First-principles data

[HSE06] YScInN3 in Imm2, (010) surface, 9.5 Å thick film: EA = 2.00 eV
[HSE06@PBE] MgSiO3 in C2/m, (100) surface, 12.6 Å thick film: EA = 2.78 eV
[PBE+D3(BJ)] Bi2Te3, sheet: EA = 4.33 eV
[PBE0@PBE] Mg3P2 in P-3m1, (11-20) surface, 10.3 Å thick film: EA = 2.98 eV
[PBE+D3(BJ)] HgCd2S2Se in P3m1, (11-20) surface, 6.3 Å thick film: EA = 4.25 eV
[PBEsol] GeSiN2O in Cm, (010) surface, 9.0 Å film: EA = 4.88 eV
[PBEsol] ordered Ge0.5Si0.5O2 in P2_1/c, (010) surface, 6.5 Å thick film: EA = 5.47 eV
[LDA] ordered PbI1.75Br0.25, ultrathin sheet: EA = 4.08 eV
[PBE+D3(BJ)] ordered Cd0.5Zn0.5Cl2 in C2/m, ultrathin sheet, layer count 1: EA = 3.74 eV
[PBE] InGa3Se2S2 in Pm, sheet, 2 layers: EA = 3.95 eV
[PBEsol] ilmenite-type CaSnO3, (0001) surface, 10.2 Å thick film: EA = 1.37 eV
[PBE] TiSiO4 in I41md, (110) surface, 4.4 Å film: EA = 4.68 eV
[HSE06] ordered Si0.5Ge0.25Sn0.25 in R3m, (11-20) surface, slab thickness 8.3 Å, H-passivated: EA = 3.12 eV
[vdW-DF-C09] ordered Sc0.5Al0.5N in P3m1, (11-20) surface, 6.7 Å thick film: EA = 1.99 eV
[revTPSS] FeTeS in Pmn21, (100) surface, 7.2 Å film (remark: doubtful): EA = 4.73 eV
[LDA] anhydrite (CaSO4), (100) surface, 10.5 Å thick film: EA = 2.14 eV
[r2SCAN+D3(BJ)] Bi2InSbTe6 in Pm, sheet, 2 layers (remark: doubtful): EA = 4.96 eV
[AM05] orthorhombic ZnSiN2 in Pna21, (100) surface, 13.1 Å film: EA = 3.26 eV
[PBE] InSe, ultrathin sheet: EA = 4.06 eV
[PBE+D3(BJ)] BiSbTe3 in C2/m, ultrathin sheet, layer count 1: EA = 4.24 eV
[PBEsol] zinc-blende AlP in F-43m, (110) surface, 9.7 Å film: EA = 4.81 eV
[PBE+D3] rhombohedral Bi2Se3 in R-3m, sheet, 3 layers: EA = 5.11 eV
[PBEsol] NaBiS2 in R-3m, (11-20) surface, 6.0 Å thick film: EA = 4.03 eV
[HSEsol] trigonal Te in P3121, (0001) surface, 11.9 Å film: EA = 5.52 eV [lab value: Te (P3121): electron affinity 4.44 eV (298 K)]